According to ωB97M-V/SMD//B3LYP-D4, aqueous-phase rupture of the Si–Ge linkage in SiH(GeH₃)(OH)-GeH₃, a cluster mimicking SiGe, by HF₂⁻ in the presence of NH₄⁺ (with 3 extra water molecules treated explicitly, 1 mol L⁻¹ preassembled etchant, via an associative pathway) (remark: this method missed its lab check; ωB97M-V's barriers for Ge and SiGe are far above those from measured etch rates) has a Gibbs free energy barrier at 25 °C (largest rise from the reactants or any preceding minimum) of 56.7 kJ/mol and a log10 of the pseudo-first-order Eyring rate constant per bond in s⁻¹ at 25 °C and 1 mol/L preassociated etchant of 2.9.
According to r2SCAN, N migration by the interstitial mechanism in TiSi2 (Cmcm) (remark: not checked against measurements; an unconverged hop may be higher) has a migration energy for three-dimensional diffusion excluding zero-point energy of 1.50 eV and a zero-point-corrected energy barrier to three-dimensional migration of 1.47 eV.
At the r²SCAN with half a core hole level, an O atom (neighbours Zn at 1.97 Å (which has 4 O), Zn at 2.02 Å (4 O), Zn at 2.12 Å (5 O), In at 2.44 Å (6 O)) in non-crystalline In-Zn oxide of metal composition In:Zn = 1:2 (non-defective cell, melt-quench realization 3, spectrum broadened by 1 eV, photon energies calibrated using the experimental ZnO peak) (remark: such values missed their lab check; a learned potential made the glass) shows an O K-edge absorption onset at a cross section of 0.25 Mb of 531.10 eV, a center of gravity of the O K-edge absorption from 528 to 548 eV of 538.27 eV, an O K-edge XAS peak position (1st of 4 peaks) of 533.3 eV, a photon energy of O K-edge absorption peak 2 of 4 of 534.8 eV, an O K-edge XANES peak position (peak 3 of 4) of 538.4 eV and a X-ray absorption peak energy Ep (O K edge, 4th of 4 peaks) of 546.9 eV.
According to PBEsol, N1 Zr1 (Fm-3m, cubic) (under uniaxial strain perpendicular to (111), in-plane lattice parameters fixed) (remark: past the first instability in r2SCAN) has a σ_true at 18% tensile strain of 55.9 GPa, a σ_true at 21% tensile strain of 61.9 GPa, a σ_true at 24% tensile strain of 67.1 GPa, a σ_true at 27% tensile strain of 71.6 GPa, a σ_true at 30% tensile strain of 75.5 GPa and a σ_true at 33% tensile strain of 78.7 GPa.
At the r2SCAN level, S on the P site (SP) in zinc-blende GaP (F-43m, cubic) (charge state +1) (remark: such values missed their lab check, which had only other elements; one k-point can split like atoms by about 0.3 eV) shows an initial-state EB(defective) − EB(pristine) for Ga 2p, averaged over 3 atoms 2.4 Å from the defect center of 0.78 eV, a Ga 2p initial-state CLS (binding-energy scale, perfect-crystal reference) of one atom at a distance of 2.5 Å from the defect centre of 0.78 eV and an initial-state EB(defective) − EB(pristine) for P 2p, averaged over 12 atoms 3.9 Å from the defect center of 0.33 eV.
According to LAK on r²SCAN geometries, a Ga atom (bonded to 5 O; 3.74 Å from the defect) at an O vacancy (charge +2; the missing O was bonded to 4 Ga; nearest metals Ga at 2.1 Å, Ga at 2.2 Å, Ga at 2.3 Å, Ga at 2.5 Å and Ga at 3.4 Å) in Ga₂O₃ in the amorphous state (remark: such values missed their lab check; a learned potential made the glass) has a C_Q (e²qQ/h) of ⁷¹Ga of 16.2 MHz.
According to optB88-vdW//rev-vdW-DF2, N2 adsorbed on Ru(0001) precovered with 1.3 dmpd per nm² (1.59 nm² cell, dmpd: 2,4-dimethylpentadienyl) (remark: the same calculation in rev-vdW-DF2 missed its lab check on clean surfaces) has an adsorption energy, with more negative values meaning stronger binding of -0.73 eV.
At the harmonic transition-state theory on RPBE//rev-vdW-DF2 level, the surface reaction Mo(C₆H₆)(ads) → Mo(ads) + C₆H₆(ads) on Mo(321) (O precoverage 16.2 nm⁻²) (slab cell with a surface area of 1.11 nm²) (remark: the surface itself rearranges; the layer rearranges into a higher form than its reference, and a lower one may exist; a lower path may have been missed; only an estimate, as no saddle converged) shows a log10 of the backward rate constant in site⁻¹ s⁻¹ at 300 °C and unit coverages of 13.1.
At the r2SCAN level, an O atom (neighbours Zn at 1.92 Å (which has 3 O), Zn at 1.98 Å (4 O), In at 2.11 Å (5 O), In at 2.57 Å (5 O); 2.47 Å from the defect) at interstitial H (charge -1; as H on metal; nearest metals In at 1.7 Å, Zn at 1.8 Å, In at 2.1 Å, In at 3.3 Å and In at 3.4 Å) in non-crystalline In-Zn oxide of metal composition In:Zn = 2:1 (remark: such values missed their lab check; a learned potential made the glass; usually not the lowest form at this charge) shows a C_Q (e²qQ/h) of ¹⁷O of 3.96 MHz and a η (EFG) of 0.41.
According to r²SCAN+rVV10, the ligand transfer F* + SiCl4 → Cl* + SiFCl3, which hands Cl to a top Zr atom (originally bonded to 6 F; already with 2 Cl in place of as many F) on β-ZrF₄(100) slab (1.54 nm² slab cell) (remark: other bonds change too) has a zero-point correction to ΔEr, non-interacting reactants to non-interacting products of 0.01 eV.
According to r²SCAN+rVV10, an isolated MgO(100) slab of 7 cation planes built from the B1 (Fm-3m) phase (unpassivated slab, 3×3 in-plane supercell, 1 Be in place of Mg per 79 Å², dopants in the second cation plane) (remark: not checked against measurements; the k-mesh can miss a band edge) has a dopant-side surface ionization potential of 5.17 eV, an IP (far surface) of 5.48 eV, a χ (dopant-side surface) of 1.19 eV, an EEA at the face opposite the dopant side of 1.50 eV and a calculated energy gap (counting any surface states) of 3.98 eV.
According to r²SCAN+rVV10, a surface O atom (bonded to H and Zr, and to Mg of the adsorbate; 0.5 Å above the adsorbate-free surface's top heavy atom) beside intact adsorbed MgCp2 on hydroxylated m-ZrO₂(-111) at a bridging OH coverage of 4.5 nm⁻² (adsorbate coverage of 0.75 per nm²) (remark: partly dissociated, with a bond stretched by over 18%; a bond of the surface opens) has a bonded O–H distance of 0.96 Å, a bonded O–Zr distance of 2.13 Å and a bond length between surface O and adsorbate Mg of 2.00 Å.